DFT results

compound; space group; system; theory; remark; result; experiment
wulfenite (MoPbO4); I4_1/a, #88; -; PBE+D3; D3 may have made this false; frequency of the highest optical mode at Γ with LO–TO splitting 870 cm-1; -
NaCl-type TmTe; -; 4f electrons in the valence; DFT-LDA; the same as without the splitting, since it is a metal in LDA; frequency of the highest optical mode at Γ with LO–TO splitting 139 cm-1; zone-centre LO phonon 146 cm⁻¹ (IR reflectivity)
marshite (CuI); -; -; revPBE+D3; -; "frequency of the highest optical mode at Γ with LO–TO splitting 162 cm-1; νLO(Γ) 162 cm-1"; zone-centre LO phonon 147 cm⁻¹ (zinc blende, 190 K, Raman)
rhombohedral tin arsenide Sn4As3; R-3m, #166; -; DFT (PBE); the same as without the splitting, since it is a metal in PBE; frequency of the highest optical mode at Γ with LO–TO splitting 162 cm-1; -
orthorhombic zirconium tin sulfide ZrSnS3; Pnma, #62; -; r²SCANh; -; frequency of the highest optical mode at Γ with LO–TO splitting 341 cm-1; -
hcp Zn; P63/mmc; -; r²SCAN, harmonic; the same as without the splitting, since it has no polar mode; frequency of the highest optical mode at Γ with LO–TO splitting 151 cm-1; -
monoclinic Ga2S3; -; -; PBE0; -; frequency of the highest optical mode at Γ with LO–TO splitting 439 cm-1; Ga2S3 (γ, F-43m): zone-centre LO phonon 10.8 THz (298 K, infrared reflectivity)
scheelite-type SrMoO4; I41/a; -; HSEsol; -; frequency of the highest optical mode at Γ with LO–TO splitting 954 cm-1; -
α-MoO3; Pnma; -; r²SCAN+rVV10; -; frequency of the highest optical mode at Γ with LO–TO splitting 1061 cm-1; -
LiH; Fm-3m; -; r²SCAN+D3; -; "frequency of the highest optical mode at Γ with LO–TO splitting 1156 cm-1; νLO(Γ) 1156 cm-1"; zone-centre LO phonon 1120 cm⁻¹ (NaCl type, infrared reflectivity oscillator fit)
spinel CdCr2O4; Fd-3m; -; DFT (PBE); -; frequency of the highest optical mode at Γ with LO–TO splitting 643 cm-1; -
perovskite TiYO3; -; -; DFT (PBEsol); the same as without the splitting, since it is a metal in PBEsol; frequency of the highest optical mode at Γ with LO–TO splitting 542 cm-1; -